{"formula": "tetragonal Ag5Ca2Ga2", "sg": "P4/mmm", "xc": "DFT (r2SCAN)", "reflectance at 450 nm [%]": 68, "reflectance at 550 nm [%]": 73, "reflectance at 633 nm [%]": 73, "reflectance at 650 nm [%]": 72}